Simulation summary

We ran DFT-LDA on titanium at a substitutional site (Ti$_\text{Zr}$) (11-fold site) in omega-Zr (5.56% Ti) and found that its average DOS within approximately ±0.4 eV of the Fermi level is 1.066 states/eV per atom.

When SnGe$_2$Te$_2$Se in P1 is calculated with SevenNet-l3i5 (machine-learned potential), the polycrystalline shear wave velocity is 1.440 km s⁻¹ and the elastic-constant Debye temperature T$_D$ is 156.7 K.

We ran MACE-MPA-0 (machine-learned potential) on the (010) facet of PbSnTe$_2$ in C2/m (9.2 Å film) and found that its surface energy γ is 0.2 J m-2.

When hafnium-site zirconium (Zr$_\text{Hf}$) in HfNi$_3$ in P6$_3$/mmc (1 in 6) is calculated with PET-OMat-S (machine-learned potential), the substitution energy E$_{sub}$ is 0.2 eV.

When tellurium-site antimony (Sb$_\text{Te}$) in Hf$_3$SSe$_4$Te in P3m1 (1 in 4) is calculated with DFT-LDA (remark: doubtful: it includes the strain energy of another functional's geometry), the substitution energy E$_{sub}$ is 1.2 eV.

When a sheet of AlB3N4 is calculated with PET-OMAD-S (machine-learned potential), the average in-plane Young's modulus Y$_{2D}$ is 181.2 N/m.

We ran HSE06@PBE on a sheet of 3R-MoSe2 in R3m (4 layers) (remark: doubtful) and found that its E$_{vac}$ − E$_{CBM}$ is 3.6 eV.

When the (11$\bar{2}$0) facet of ZnSiN$_2$ in P3m1 (4.6 Å film) is calculated with DFT-LDA (remark: doubtful: it includes the strain energy of another functional's geometry), the surface energy γ is 1.7 J m-2.

When the (11$\bar{2}$0) facet of Ga$_2$AlAs$_3$ in P3m1 (8.1 Å film) is calculated with DFT (PBE), the calculated energy band gap is 1.1 eV.

When AlAsN$_2$O in Cc is calculated with r2SCAN+D3(BJ)-ATM (remark: doubtful: it includes the strain energy of another functional's geometry), the formation energy per atom is -1.0 eV per atom.

When GaSb in P4/mmm is calculated with DFT (PBE), the V/N is 25 Å³/atom.

When Ti2TaAl3 in Pmmm is calculated with DFT (PBEsol), the lattice constant a is 2.808 Å, the b-axis length is 4.054 Å, the lattice constant c is 8.392 Å, the theoretical density is 6.216 g/cm^3, the mean nearest-neighbor separation is 2.788 Å and the separation of the closest pair of atoms is 2.788 Å.

We ran r2SCAN meta-GGA on the (010) facet of BeCd$_4$Se$_2$Te$_3$ in Cm (4.3 Å film) and found that its mean nearest-neighbor separation is 2.500 Å, its extent of the slab's atomic coordinates along the surface normal is 3.333 Å and its separation of the closest pair of atoms is 2.154 Å.

When ordered Sn$_{0.5}$Ge$_{0.5}$Se$_{0.5}$Te$_{0.5}$ in R3m is calculated with MACE-MPA-0 (machine-learned potential) (remark: without LO-TO splitting), the ω$_{max}$(Γ) is 168 cm-1.

We ran AM05 on Cr$_2$TiS$_4$ in C2/m and found that its magnetic moment per atom is 0.8 Bohr magnetons per atom.

We ran DFT (PBEsol) on Ti$_2$MnFe$_9$N$_3$ in P$\bar{3}$m1 and found that its theoretical density is 7.615 g/cm^3, its mean nearest-neighbor separation is 1.994 Å, its lattice constant a is 5.229 Å, its lattice constant c is 6.404 Å, its average distance d$_{avg}$ from Mn to the 12 nearest atoms is 2.635 Å and its average distance d$_{avg}$ from Ti to the 12 nearest atoms is 2.604 Å.

We ran rev-vdW-DF2 on β-MgCl$_2$ in P$\bar{3}$m1 and found that its average electron effective mass is 0.37 m₀.

We ran r2SCAN meta-GGA on the (001) facet of KNa$_2$SbS$_4$ in I$\bar{4}$2m (3.9 Å film) and found that its E$_{vac}$ − E$_{CBM}$ is 3.6 eV.

We ran DFT (PBE) on the (100) facet of RuPdGe$_2$ in P2$_1$ (9.8 Å film) (remark: doubtful: the gap is so narrow that the bands may be crossed or inverted) and found that its calculated minimum vertical band gap is 0.134 eV.

We ran DFT (PBEsol) on IrPtGe2 in Pmn21 and found that its V/N is 16 Å³/atom.

When Mg2SnSiN4 in I-4 is calculated with DFT-LDA, the orientationally averaged effective hole mass (harmonic average) is 1.046 m₀.

When ordered Ba$_{0.5}$Sr$_{0.5}$TiO$_3$ in Amm2 is calculated with DFT (PBEsol) (remark: doubtful: it includes the strain energy of another functional's geometry), the formation energy per atom is -3.2 eV per atom.

When Sn$_2$GeSi$_{21}$ in Cm is calculated with DFT (PBEsol), the mixing enthalpy with respect to Cm SnSi$_7$ and Cm GeSi$_7$ is -2.020 meV/atom.

When MoCo in P4/mmm is calculated with SevenNet-0 (machine-learned potential), the V/N is 13 Å³/atom.